{"formula": "SrAg₂As₂", "sg": "I4/mmm, No. 139", "xc": "r2SCAN meta-GGA", "permittivity at 633 nm (ε1)": -0.35, "permittivity at 633 nm (ε2)": 13}
{"formula": "Ba₂CaMg₃Sn₄", "sg": "P4̄m2, No. 115", "xc": "r2SCAN meta-GGA", "permittivity at 633 nm (ε1)": 7.9, "permittivity at 633 nm (ε2)": 18}
{"formula": "Pd₂PtCu₅", "sg": "I4/mmm, No. 139", "xc": "r2SCAN meta-GGA", "permittivity at 633 nm (ε1)": -11, "permittivity at 633 nm (ε2)": 17}
{"formula": "Hf₂Ti₃TaN₆", "sg": "C2/m, No. 12", "xc": "r2SCAN meta-GGA", "permittivity at 633 nm (ε1)": -14, "permittivity at 633 nm (ε2)": 4.0}
{"formula": "AuTaS₂", "sg": "P6̄m2, No. 187", "xc": "r2SCAN meta-GGA", "permittivity at 633 nm (ε1)": 14, "permittivity at 633 nm (ε2)": 15}
{"formula": "HfCrMn", "sg": "Imma, No. 74", "xc": "r2SCAN meta-GGA", "permittivity at 633 nm (ε1)": 2.3, "permittivity at 633 nm (ε2)": 23}
{"formula": "IrPt₂Zn₅", "sg": "I4/mmm, No. 139", "xc": "r2SCAN meta-GGA", "permittivity at 633 nm (ε1)": -7.9, "permittivity at 633 nm (ε2)": 15}
{"formula": "YAu", "sg": "Pnma, No. 62", "xc": "r2SCAN meta-GGA", "permittivity at 633 nm (ε1)": -5.4, "permittivity at 633 nm (ε2)": 13}
{"formula": "Ti₁₀NiSnSb₄", "sg": "I422, No. 97", "xc": "r2SCAN meta-GGA", "permittivity at 633 nm (ε1)": 1.1, "permittivity at 633 nm (ε2)": 14}
{"formula": "TiMo₄Al", "sg": "C2/m, No. 12", "xc": "r2SCAN meta-GGA", "permittivity at 633 nm (ε1)": 8.4, "permittivity at 633 nm (ε2)": 30}
{"formula": "Mg₂TiIn₄", "sg": "I4/mmm, No. 139", "xc": "r2SCAN meta-GGA", "permittivity at 633 nm (ε1)": -1.1, "permittivity at 633 nm (ε2)": 32}
{"formula": "ScCu₅Ga₇", "sg": "Imm2, No. 44", "xc": "r2SCAN meta-GGA", "permittivity at 633 nm (ε1)": -5.5, "permittivity at 633 nm (ε2)": 37}